Computed values

r²SCAN+U fit to orders predicts that calcite-type VBO3 (transition: Curie) has a MFA Curie temperature from a fit to different magnetic orderings of 79 K, a Curie-Weiss temperature from energy mapping of 79 K, a magnon bandwidth from energy mapping of 43 meV and a magnon stiffness by total-energy mapping analysis of 43 meV Å².
r²SCAN fit to orders gives Fe3GaO6 (P3, #143) (transition: Curie) a MFA Curie temperature from a fit to different magnetic orderings of 1390 K, a Curie-Weiss temperature from energy mapping of -1294 K, a magnon bandwidth from energy mapping of 168 meV and a magnon stiffness by total-energy mapping analysis of 2152 meV Å².